{"compound": "MnCl2(10-14) surface", "system": "reaction Mn* + 2 Cl* + 2 iPrOH(g) → Mn vacancy + Mn(OiPr)2(g) + 2 HCl(g) at a top Mn atom (originally bonded to 5 Cl), 1.58 nm² cell", "method": "rev-vdW-DF2//r²SCAN+rVV10", "remark": "r2SCAN+rVV10 missed its lab check on which materials etch", "overall reaction energy per removed atom [eV]": 3.78}
{"compound": "Nb(001)/Pca2_1-Hf0.5Zr0.5O2(001)/Nb(001) junction in short circuit", "system": "8 cation planes thick, ordered alloy, bcc Nb strained to fit the film, abrupt single-domain model, polarization counted from cubic fluorite", "method": "PBEsol with a finer k-mesh on r²SCAN+rVV10 geometries", "remark": "the same calculation in r2SCAN+rVV10 missed its lab check; includes any change in the interface's bonding", "change in electron Schottky barrier height on polarization reversal (P away from minus toward the electrode) [eV]": 0.27}
{"compound": "GaAs (gallium arsenide)", "system": "W_i center, charge +2, spin 1, about C3v symmetry, nucleus: As with 4 Ga at 2.38 to 2.47 Å, 5.07 Å from the atom with the most spin, mean of 3 alike", "method": "hybrid DFT (HSE06)", "CQ(⁷⁵As) [MHz]": 60.4, "η": 0.07, "N↑ − N↓ in the atom's Voronoi cell [electrons]": 0.017, "spin-up minus spin-down s occupation in the atom's PAW sphere [electrons]": 0.002, "p-projected spin magnetization within the atom's PAW sphere [electrons]": 0.010}
{"compound": "a-Ga-Zn-O (cation ratio Ga:Zn = 5:1)", "system": "O atom (bonded to 3 Ga; 3.60 Å from the defect) at an O vacancy with one H 2.1 Å away (charge -1; as H on metal; the missing O was bonded to 3 Ga; the metals nearest to the vacant site are Ga at 1.5 Å, Ga at 1.6 Å, Ga at 2.1 Å, Ga at 3.2 Å and Zn at 3.3 Å)", "method": "HSE06 on r²SCAN geometries", "remark": "such values missed their lab check; a learned potential made the glass; metals trap two of the electrons", "C_Q (e²qQ/h) of ¹⁷O [MHz]": 5.74}
{"compound": "non-crystalline In2O3", "system": "O atom (bonded to 4 In at 2.12 to 2.24 Å), defect-free, quenched sample 7", "method": "LAK on r²SCAN geometries", "remark": "such values missed their lab check; a learned potential made the glass", "C_Q (e²qQ/h) of ¹⁷O [MHz]": -1.47}
{"compound": "H/Si(110) (H-capped everywhere but the reacting site)", "system": "band of the bend of SiH bonded to three Si (4 modes per cell) at the reacting site after the step SiH2Cl2(g) → SiH2Cl* + Cl* (at two bonded surface atoms (bare Si and bare Ge)), 1.3 nm² cell", "method": "r²SCAN+rVV10", "remark": "the product may have lower forms", "lower end of the band's harmonic frequency range [cm⁻¹]": 608, "highest harmonic normal-mode frequency within the band [cm⁻¹]": 651}
{"compound": "HfZrO4", "space_group": "Pc", "system": "Sc on Hf's site, polar orthorhombic phase, Hf and Zr in alternate (001) planes, charge 0, spin 1/2, about C1 symmetry, nucleus: Zr with 7 O at 2.02 to 2.27 Å, 2.27 Å from the atom with the most spin", "method": "r²SCAN on HSE06 geometries", "remark": "a lower, rearranged state exists; the isotropic part lacks core polarization; in a test radical the isotropic part was over 25% off the all-electron value", "anisotropic component (A∥ − A_iso)/2 of the ⁹¹Zr hyperfine tensor [MHz]": 0.32}
{"compound": "a shorted capacitor of polar (Pca21) HfO2 (001) between Ti-ended TiN(111) electrodes", "system": "8 cation planes thick, rock-salt TiN strained to fit the film, abrupt single-domain model, polarization counted from cubic fluorite, with 1/2 O added and 1/2 H added for each outermost cation at its top interface, polarized toward the top interface, at the interface that the polarization points toward", "method": "r²SCAN+rVV10", "remark": "not checked against measurements", "largest outward offset of the film's O from its terminal cation layer [Å]": 1.57}
{"compound": "reaction Ni(Me-amd)2(g) + 2 Al(CH3)3(g) → NiAl(s) + Al(Me-amd)(CH3)2(g) + CH3NC(CH3)NCH2(g) + 1/2 H2(g) + 4 CH3(g)", "system": "Me-amd: N,N'-dimethylacetamidinate", "method": "RPBE//rev-vdW-DF2", "remark": "this method missed its lab check, putting depositions too far uphill", "electronic energy change of the reaction, ΔE [eV]": 4.33, "thermodynamic driving force as ΔG of reaction at 200 °C, each gas at 1 bar [eV]": 1.65, "thermodynamic driving force as ΔG of reaction at 300 °C, each gas at 1 bar [eV]": 1.19, "thermodynamic driving force as ΔG of reaction at 400 °C, each gas at 1 bar [eV]": 0.73}
{"compound": "A-type La2O3", "system": "Zn_La center, charge 0, spin 1/2, about Cs symmetry, nucleus: O with 1 Zn at 2.01 Å and 3 La at 2.43 to 2.53 Å, 3.11 Å from the atom with the most spin, mean of 2 alike", "method": "PBEsol on HSE06 geometries", "remark": "a lower, rearranged state exists", "¹⁷O isotropic hyperfine coupling constant [MHz]": -2.55, "axial component of the ¹⁷O hyperfine tensor, (A∥ − A_iso)/2 [MHz]": -9.15, "e²qQ/h for ¹⁷O [MHz]": -2.66, "N↑ − N↓ in the atom's Voronoi cell [electrons]": 0.059}
{"compound": "β-Ga2O3", "space_group": "C2/m", "system": "Va_O-Va_O pair, charge +1, spin 1/2, on the O site with 3 Ga at a mean 1.91 Å and the O site with 3 Ga at a mean 1.87 Å, about C1 symmetry, nucleus: O with 4 Ga at 1.91 to 2.08 Å, 4.23 Å from the atom with the most spin", "method": "hybrid DFT (HSE06)", "remark": "this charge is never the stable one", "¹⁷O isotropic hyperfine coupling constant [MHz]": -37.6, "axial component of the ¹⁷O hyperfine tensor, (A∥ − A_iso)/2 [MHz]": -3.66, "e²qQ/h for ¹⁷O [MHz]": -2.64, "η": 0.69, "N↑ − N↓ in the atom's Voronoi cell [electrons]": 0.028, "spin-up minus spin-down s occupation in the atom's PAW sphere [electrons]": 0.004}
{"compound": "p(2×1)-O/Mo(110) (0.5 ML, threefold hollow)", "system": "C atom (in C12H30HfN3; bonded to 3 H and C; one of 6 alike) of reacted Hf(NEt2)4 (split into C12H30HfN3 (on O) and C4H10N (on Mo)), coverage 0.55 per nm²", "method": "r²SCAN+rVV10", "remark": "other products may be lower", "d(C–H) [Å]": 1.09, "bond length d(C-C) [Å]": 1.52, "Δz above the uppermost heavy atom of the adsorbate-free surface [Å]": 2.9}
{"compound": "reaction Co(acac)2(g) + Si2H6(g) → Co(s) + 2 SiH3OC(CH3)(CHC(CH3)(O))(g)", "system": "acac: acetylacetonate", "method": "r²SCAN+rVV10//rev-vdW-DF2", "remark": "this method missed its lab check, putting depositions too far uphill", "electronic energy change of the reaction, ΔE [eV]": -0.83, "thermodynamic driving force as ΔG of reaction at 200 °C, each gas at 1 bar [eV]": -0.88, "thermodynamic driving force as ΔG of reaction at 300 °C, each gas at 1 bar [eV]": -0.90, "thermodynamic driving force as ΔG of reaction at 400 °C, each gas at 1 bar [eV]": -0.92}
{"compound": "hydrogen-occupied oxygen vacancy (one H) in a-In-Hf-Zn-O, metal atomic ratio In:Hf:Zn = 3:1:2", "system": "Fermi level at the conduction band minimum, against ½O2 and ½H2", "method": "HISS", "remark": "a learned potential made the glass; not checked against measurements; some of its traps are shallow in r2SCAN, and may ionise in a larger cell; at some sites another trap is over 1 eV lower", "standard deviation of the defect formation energy across sites (q = -1) [eV]": 0.91}
{"compound": "a-In–Ga–Zn–O with cation ratio In:Ga:Zn = 2:3:1", "system": "O atom (bonded to 2 Ga and 1 Zn; 2.97 Å from the defect) at an O vacancy (charge +2; the missing O was bonded to 2 In, 1 Ga and 1 Zn; nearest metals In at 2.3 Å, In at 2.6 Å, Zn at 2.7 Å, Ga at 2.7 Å and In at 3.4 Å)", "method": "DFT (r2SCAN)", "remark": "not checked against measurements; a learned potential made the glass; without the cell's charged background, about 0.2 eV higher per unit of positive charge; with the core hole its sign may differ", "ΔEB(O 1s, initial state) with respect to the pristine-film O average [eV]": 0.17, "initial-state O 1s core-level binding energy shift relative to the same atom in the defect-free structure [eV]": 0.15}
{"compound": "4H-SiC", "system": "P_Si-Cl_C pair, 4H polytype, charge +2, Cs symmetry, atom: the defect's P, with 3 C and 2 Si as neighbours", "method": "DFT (r2SCAN)", "Einstein frequency along the stiffest axis (all other atoms fixed) [cm⁻¹]": 537, "middle principal Einstein frequency of the atom with the rest of the lattice held fixed [cm⁻¹]": 534, "Einstein-oscillator wavenumber ν̃_E for one atom vibrating along its axis of smallest force constant in an otherwise rigid lattice [cm⁻¹]": 364}
{"compound": "BN", "space_group": "F-43m", "system": "Va_B-C_N pair, charge 0, spin 1, about C3v symmetry, nucleus: C with 3 B at 1.56 Å, part of the defect, 2.78 Å from the atom with the most spin", "method": "r²SCAN on HSE06 geometries", "remark": "in a test radical the isotropic part was over 25% off the all-electron value", "¹³C Fermi contact term a [MHz]": -7.09, "dipolar ¹³C hyperfine coupling constant T (A∥ = a_iso + 2T) [MHz]": -4.45}
{"compound": "a-In-Ga-O (cation ratio In:Ga = 1:2)", "system": "O atom (neighbours Ga at 1.83 Å (which has 3 O), Ga at 1.85 Å (4 O), Ga at 2.19 Å (4 O); 1.78 Å from the defect) at an O vacancy holding one H (charge 0; as H on metal; the missing O was bonded to 3 Ga; nearest metals Ga at 1.6 Å, Ga at 2.2 Å, Ga at 2.6 Å, Ga at 2.8 Å and Ga at 3.1 Å)", "method": "LAK on r²SCAN geometries", "remark": "a learned potential made the glass; this form is never the stable one in HSE06", "s-like net spin within the atom's PAW radius [electrons]": 0.006, "p-projected spin density integrated over the atomic PAW sphere [electrons]": 0.085}
{"compound": "Cu-Al compound CuAl2", "space_group": "I4/mcm", "system": "vacancy-assisted Sc migration, on Al's site, paired with a vacancy of Al", "method": "DFT (r2SCAN)", "Bader charge of Sc in the lowest-energy configuration [e]": 1.48, "μ(Sc) in the lowest-energy state [μ_B]": 0, "defect relaxation volume in the ground state [Å³]": -4.8, "shortest Sc-Al distance in the lowest-energy state [Å]": 2.86, "shortest Sc-Cu distance in the lowest-energy state [Å]": 3.18}
{"compound": "gas-phase dissociation CoFCl(tmeda)⁻ (in loosely held pieces) → CoCl(tmeda) + F⁻", "system": "tmeda: tetramethylethylenediamine", "method": "ωB97M-V//ωB97X-D3(BJ)", "remark": "not checked against measurements", "fragmentation energy at 0 K [eV]": 2.12}
{"compound": "HfSiO4", "space_group": "I41/amd", "system": "vacancy of O next to a vacancy of O, charge -2, atom: Si with 3 O at 1.71 to 1.73 Å, 1.3 Å from the defect", "method": "r²SCAN ΔSCF", "remark": "such values missed their lab check; the frozen core may make Si's shifts 10 to 20% too large", "change in silicon 2p binding energy from its perfect-crystal value [eV]": -2.18, "initial-state component of the silicon 2p XPS chemical shift, referenced to the defect-free host [eV]": -1.36, "final-state term of the Si 2p CLS (referenced to the defect-free bulk) [eV]": -0.82}
{"compound": "a-Ga-Zn-O (cation ratio Ga:Zn = 1:1)", "system": "O atom (bonded to 2 Ga and 1 Zn; 2.45 Å from the defect) at interstitial H (charge -1; as a hydroxyl; nearest metals Zn at 2.4 Å, Ga at 2.4 Å, Zn at 2.4 Å, Zn at 2.6 Å and Ga at 3.2 Å)", "method": "LAK on r²SCAN geometries", "remark": "such values missed their lab check; a learned potential made the glass; metals trap two of the electrons; includes a lasting rearrangement of the glass", "C_Q (e²qQ/h) of ¹⁷O [MHz]": -4.08}
{"compound": "InP (indium phosphide)", "system": "Si_In-Be_In pair, charge 0, Cs symmetry, local vibrational mode: the 6th highest of 12 found about its light atoms", "method": "DFT (r2SCAN)", "remark": "further local modes may be missing; the cell may be too small", "kinetic energy distribution (KED) fraction for the Be atom in the defect": 0.51, "higher of the kinetic energy distribution (KED) fractions for the 2 phosphorus atoms 2.24 Å from the defect's beryllium": 0.09, "kinetic energy fraction of the mode localized on the smaller contributor of the 2 P neighbors at 2.24 Å from the defect Be": 0.08, "squared amplitude of the normalized mass-weighted eigenvector on a P atom 2.33 Å from the defect Si": 0.07, "squared amplitude of the normalized mass-weighted eigenvector on a P atom 2.31 Å from the defect Be": 0.07, "kinetic energy distribution (KED) fraction for the Si atom in the defect": 0.05}
{"compound": "reaction IrCl(CO)3* → IrCl(CO)2* + CO* on Si-terminated IrSi(011) (axes b < a < c) precovered with 3.8 N(CH3)2 per nm²", "system": "1.57 nm² cell", "method": "rev-vdW-DF2", "remark": "this method missed its lab check on clean surfaces' barriers; the saddle has no imaginary mode on a rigid slab; it binds differently on the clean surface", "ΔETS relative to the clean surface (gas-phase reference for both) [eV]": 0.61}
{"compound": "tetragonal SrTiO3", "space_group": "I4/mcm", "system": "Au_Ti center, charge -2, spin 1/2, about C1 symmetry, nucleus: Ti with 6 O at 1.84 to 2.07 Å, 3.87 Å from the atom with the most spin", "method": "hybrid DFT (HSE06)", "remark": "not checked against measurements; this charge is never the stable one; some of the distortion may be the host's own", "⁴⁷Ti quadrupolar coupling constant [MHz]": -27.7, "η": 0.11}
{"compound": "InGaZnO4 (R3m) with Nb on 11.1% of the Zn sites (1.4×10²¹ cm⁻³)", "system": "crystal with Ga and Zn in separate layers, periodic array of neutral dopants, at the undoped r2SCAN lattice, no spin-orbit coupling", "method": "HSE06 on r²SCAN geometries", "remark": "not checked against measurements; unreliable, as the coarse k-mesh may polarize the carriers falsely; its carriers are neither clearly free nor bound", "VBM spin splitting (minority − majority) [eV]": 0.006, "CBM spin splitting (minority − majority) [eV]": 0.028}
{"compound": "a-In-Ga-O (cation ratio In:Ga = 3:1)", "system": "O atom (neighbours Ga at 1.87 Å (which has 4 O), Ga at 1.94 Å (3 O), In at 2.21 Å (6 O); 3.27 Å from the defect) at an O vacancy (charge 0; the missing O was bonded to 2 In and 2 Ga; nearest metals Ga at 1.5 Å, Ga at 1.7 Å, In at 2.5 Å, In at 2.7 Å and In at 3.6 Å), 1 eV broadening, energy scale calibrated to ZnO's measured peak", "method": "r²SCAN with half a core hole", "remark": "such values missed their lab check; a learned potential made the glass", "O K-edge absorption threshold (taken at a cross-section of 0.25 Mb) [eV]": 532.06, "O K-edge XAS centroid (528–548 eV) [eV]": 538.84, "O K-edge XANES peak energy (peak 1 of 4) [eV]": 534.6, "energy of the 2nd of 4 peaks in the O K-edge XANES [eV]": 537.3, "oxygen K-edge NEXAFS peak position (3rd peak out of 4) [eV]": 540.1, "energy of the 4th of 4 peaks in the oxygen K-edge X-ray absorption spectrum [eV]": 544.8}
{"compound": "a-In-Ga-O (cation ratio In:Ga = 2:1)", "system": "Ga atom (bonded to 5 O; 3.47 Å from the defect) at an O vacancy holding two H (charge +2; as one H on metal and a hydroxyl; the missing O was bonded to 2 In and 2 Ga; nearest metals Ga at 1.9 Å, In at 2.2 Å, In at 2.3 Å, Ga at 3.3 Å and Ga at 3.5 Å)", "method": "DFT (r2SCAN)", "remark": "such values missed their lab check; a learned potential made the glass", "gallium-71 quadrupolar coupling C_Q [MHz]": 16.4, "quadrupole asymmetry parameter η": 0.62}
{"compound": "gaseous AsOBr", "system": "name: bromooxoarsenic", "method": "binary-encounter-Bethe (BEB) theory on Hartree-Fock orbitals with an ωB97M-V threshold", "remark": "this method missed its lab check", "maximum total electron ionization cross section σ_max [Å²]": 8.36}
{"compound": "a-Ga-Zn-O (cation ratio Ga:Zn = 1:5)", "system": "O atom (of a hydroxyl; neighbours Zn at 2.01 Å (which has 4 O), Zn at 2.03 Å (3 O), Zn at 2.06 Å (4 O); H at 0.980 Å; 0.98 Å from the defect) at interstitial H (charge -1; as a hydroxyl; nearest metals Zn at 2.4 Å, Zn at 2.5 Å, Zn at 2.5 Å, Zn at 2.6 Å and Ga at 2.8 Å)", "method": "DFT (r2SCAN)", "remark": "not checked against measurements; a learned potential made the glass; metals trap two of the electrons, and in HSE06 such forms are almost never as stable as charge +1; includes a lasting rearrangement of the glass; without the cell's charged background, about 0.2 eV higher per unit of positive charge; with the core hole its sign may differ", "ΔEB(O 1s, initial state) with respect to the pristine-film O average [eV]": 0.81, "initial-state O 1s core-level binding energy shift relative to the same atom in the defect-free structure [eV]": 1.10}
{"compound": "SiH3SiHSiH3 on Ru/Si-terminated RuSi(110) (CsCl type) with 12.3 O/nm² precoverage", "system": "0.97 nm² cell", "method": "optB88-vdW//rev-vdW-DF2", "remark": "the same calculation in rev-vdW-DF2 missed its lab check on clean surfaces; the surface itself rearranges; the layer rearranges into a lower form than its reference; the search may have missed a lower arrangement of the layer; may include a further rebuilding of the surface", "formation energy relative to SiH4(g) and H2(g) [eV]": -0.71}
{"compound": "layered hexagonal polymorph of AlN (kept unbuckled) with calcium on 12.5% of the metal sites and 4.17% of the nitrogen sites vacant for charge balance", "system": "stress-free, one quasi-random Al42Ca6N46 cell", "method": "r²SCAN+rVV10", "remark": "not checked against measurements", "a-axis lattice parameter [Å]": 3.354, "unit-cell edge c [Å]": 4.273}